Simulation summary

[HSE06] CsRbSrSe2O8 (R3m): calculated band gap = 6.1 eV
[rev-vdW-DF2] PdLa3(100) surface (Pnma, orthorhombic), thickness t = 10.8 Å: work function = 3.1 eV
[PBEsol] Pd6YCa (P-6m2, hexagonal), neutral V_Y defect, pure-element reservoirs, 48-atom supercell: defect formation energy = 5.7 eV
[HSE06] AlRu4Ti3(100) surface (I4/mmm, tetragonal), thickness t = 6.4 Å: work function = 4.5 eV
[HSE06] La2Se3 (dilanthanum triselenide) (P21/m, monoclinic), neutral V_Se defect (6-fold site), supercell size: 30 atoms, chemical potential limit: Se-rich (remark: doubtful: it includes the strain energy of another functional's geometry): defect formation energy = 3.4 eV
[PET-OMat-S (machine-learned potential)] Hg4Cd2Mg2Te3Se5 (I4mm, tetragonal): volume = 26 Å³ per atom
[evGW0@r²SCAN] HgCd3Te4 (P-4m2, tetragonal): calculated widest gap near the Fermi level = 1.079 eV, calculated gap between filled and empty levels = 1.079 eV [measured: Cd0.75Hg0.25Te (alloy, F-43m): optical gap 1.03 eV (film, electrodeposited, annealed at 300 C, optical absorption)]
[PET-OMat-S (machine-learned potential)] Pd2W(100) surface (Immm, orthorhombic), thickness t = 4.1 Å: surface energy = 2.2 J/m²
[HSE06] CdO (P63/mmc), (0001) surface, 9.5 Å film: surface energy = 0.5 J/m² [measured: CdO (Fm-3m): mean surface energy 0.5 J/m² (rough surface enthalpy from heat of dissolution of powder, heat of solution calorimetry)]
[PET-OMAD-S (machine-learned potential)] Sn2Au5Pd3Sr4Ge6 (Fmm2, orthorhombic): bulk modulus = 80 GPa
[r²SCAN] SnAuNiSb(11-20) surface (P3m1, trigonal), thickness t = 10.3 Å: mean distance to the nearest neighbour = 2.575 Å, distance between the film's outermost nuclei = 8.346 Å, shortest distance between two atoms = 2.482 Å
[r²SCAN-L] ZnSnSeTe (P63mc, hexagonal), 2D form, 1-layer-thick film (remark: doubtful: it includes the strain energy of another functional's geometry): energy of formation = -0.4 eV per atom
[OFR2] Ir3Zn2Ga (Cmmm), (010) surface, 19.1 Å film: work function = 5.0 eV
[vdW-DF2] CuTi6Te2 (P-62m, hexagonal) (remark: doubtful: it includes the strain energy of another functional's geometry): energy of formation = -0.1 eV per atom
[GFN1-xTB (tight binding)] InGaP2 (Cm): volume = 24 Å³ per atom
[PBEsol] WPd2Ag (P4/mmm), (110) surface, 3.9 Å film: work function = 4.8 eV